First-principles data

Crystal  Theory  Remark  Migration barrier of the interstitial C (along [001]) [eV]  Migration barrier of the interstitial C (along [1-20]) [eV]
C diffusion within the Σ5 symmetric tilt grain boundary with (210) boundary plane and [001] tilt axis in fcc Ag  GGA-PBEsol  the same calculation in r2SCAN missed its lab check  0.33  0.48